DFT results

[DFT (PBEsol)] SiO2 (P6222): formation energy = -2.9 eV per atom; vs measured: SiO2 (alpha, P3121): formation enthalpy -910.94 kJ/mol (298 K)
[HSE06 hybrid DFT] chalcopyrite-type CuPN2, Mo at the P position (MoP), 10% Mo (remark: doubtful: differences from other cells or methods may come from unequal k-meshes, smearings or other settings): largest spin moment on one atom = 0.569 μB
[DFT (PBEsol)] titanium niobium nitride (Ti4Nb3N7) (C2/m, no. 12), neutral N vacancy (VN) (site 2 of 4), 42-atom cell, from the pure elements: formation energy = 2.3 eV
[optB88-vdW] Mg3Pt3Al2 (P63/mcm), Sn substituting for Al, 1 in 8: density of states within about 0.4 eV of the Fermi level = 0.332 states/eV per atom
[DFT-LDA] cerium titanium germanide (CeTiGe) (P4/nmm, no. 129): magnetic moment = 0.0 μB per atom
[HSE06 hybrid DFT] AgZn4 intermetallic (C2/m, no. 12), (100) surface plane, 11.8 Å film (remark: doubtful: it includes the strain energy of another functional's geometry): surface energy = 0.7 J/m²
[r2SCAN meta-GGA] Nb7Au intermetallic (P4/mmm, no. 123), Ti at the Nb position (TiNb) (site 3 of 3), 1 in 28: lattice constant a = 6.523 Å, lattice constant c = 3.356 Å, mean distance from the doped site to its 14 nearest neighbours = 3.030 Å, change in volume per atom = -0.245 %
[rev-vdW-DF2] CrAl7 intermetallic (Fm-3m, no. 225), neutral He at an interstitial site (He_i), 32-atom cell, Al-rich (remark: doubtful: it includes the strain energy of another functional's geometry): formation energy = 2.7 eV
[r2SCAN+SOC] Ag2Zn3Ga2 intermetallic (C2/m, no. 12), (001) surface plane, 6.5 Å film (remark: doubtful: it includes the strain energy of another functional's geometry): surface energy = 0.6 J/m²
[HSEsol] aluminum hafnium zirconium carbide (Al4HfZr2C6) (R-3m, no. 166), (0001) surface plane, 16.3 Å film: work function = 4.6 eV
[HSE06 hybrid DFT] fcc ruthenium monohydride: computed band gap = 0.0 eV
[r2SCAN meta-GGA] TaW7 intermetallic (P4/mmm, no. 123), Pb at the Ta position (PbTa), 1 in 4: density of states within about 0.4 eV of the Fermi level = 0.381 states/eV per atom
[HSE06 hybrid DFT] Sc6ZnBi2 intermetallic (P-62m, no. 189), neutral H at an interstitial site (H_i), 27-atom cell, from the pure elements (remark: doubtful: it includes the strain energy of another functional's geometry): formation energy = -0.9 eV
[HSE06 hybrid DFT] titanium hafnium niobium carbide (TiHf4NbC6) (P3m1, no. 156), W at the Hf position (WHf) (site 1 of 4), 1 in 16: density of states within about 0.4 eV of the Fermi level = 0.155 states/eV per atom
[HSE06 hybrid DFT] Hg4CdSe3Te2 (100) surface (Imm2, no. 44), 4.5 Å film: computed band gap = 1.8 eV
[DFT (PBEsol)] zirconium nitride (I4/mmm, no. 139), under +1.6% of biaxial strain in the (001) plane: density of states within about 0.4 eV of the Fermi level = 0.322 states/eV per atom
[HSE06 hybrid DFT] Ca2Pd2In3, (110) film, about 8 Å thick (on the ordered crystal's own axes), with Sr for the outermost Ca: computed band gap = 0.0 eV
[r2SCAN meta-GGA] GaSc4C2Sb (11-20) surface (P-6m2, no. 187), 6.6 Å film: surface energy = 1.3 J/m²
[r2SCAN+rVV10] La2PtNiZn4 (Amm2): volume = 19 Å³ per atom
[r2SCAN meta-GGA] cobalt copper silicide (Co2CuSi2) (P4/mbm, no. 127), Au at the Co position (AuCo), 1 in 12: substitution energy = 2.6 eV
[HSE12s] PtPd2Au intermetallic (R-3m, no. 166), (10-10) surface plane, 8.0 Å film (remark: doubtful: it includes the strain energy of another functional's geometry): surface energy = 1.5 J/m²
[DFT (PBEsol)] Sc6Sb2As3Te (C2/m, no. 12), neutral Sc self-interstitial (Sc_i), 36-atom cell, from the pure elements: formation energy = 3.1 eV
[r2SCAN meta-GGA] CoNi2Cu intermetallic (P4/mmm, no. 123), Mn at the Cu position (MnCu), 1 in 8: density of states within about 0.4 eV of the Fermi level = 0.775 states/eV per atom, spin polarisation near the Fermi level = -62.43 %, net spin moment of the cell = 28.64 μB, largest spin moment on one atom = 3.687 μB
[r2SCAN meta-GGA] BaAuNiSn2 intermetallic (P4/nmm, no. 129) (remark: doubtful): density of states within about 0.2 eV of the Fermi level = 0.465 states/eV per atom
[HSE06 hybrid DFT] Al4Ga3P6As (Cm, no. 8), Pb at the Ga position (PbGa) (site 1 of 3), 1 in 9: computed widest gap near the Fermi level = 1.657 eV, computed gap between filled and empty levels = 0.000 eV
[DFT (PBEsol)] MgNb2Rh3 intermetallic (P4/mmm, no. 123), (110) surface plane, 6.2 Å film: density of states within about 0.2 eV of the Fermi level = 0.884 states/eV per atom
[HISS] CoPt2 (I4/mmm), (100) surface, 4.0 Å film: density of states within about 0.2 eV of the Fermi level = 0.229 states/eV per atom, spin polarisation near the Fermi level = -2.40 %, largest spin moment on one atom = 2.505 μB
[r2SCAN+SOC] zirconium tantalum carbide (ZrTaC2) (P4/nmm, no. 129), (001) surface plane, 9.1 Å film: computed band gap = 0.0 eV
[BEEF-vdW] Ge2PtS2Te2 (C2/m, no. 12), atomically thin sheet, 1 layer (remark: doubtful: it includes the strain energy of another functional's geometry): formation energy = -0.2 eV per atom
[r2SCAN meta-GGA] RbP2H3O6 (P-1, no. 2), Si at the P position (SiP) (site 2 of 2), 1 in 4: substitution energy = 0.9 eV
[r2SCAN meta-GGA] MgSc2Hf intermetallic (R-3m, no. 166): density of states within about 0.4 eV of the Fermi level = 1.127 states/eV per atom
[r2SCAN meta-GGA] tin disulfide (I41/amd, no. 141), Ru at the Sn position (RuSn), 1 in 8: net spin moment of the cell = 2 μB, largest spin moment on one atom = 1.263 μB